DFT results

At the r2SCAN level, CaIrPtAl2 (P4/nmm, tetragonal) shows a colour CIELAB (L*) of 82, a colour CIELAB (a*) of 1, a colour CIELAB (b*) of 2 and a colour CIELAB (C*) of 3.